Simulation summary

PBEsol+DMFT predicts that Mn3Te4 (manganese telluride) (space group R-3m) has a largest lasting moment of a d shell in the paramagnet of 4.087 μB and a largest instantaneous moment of a d shell of 4.161 μB.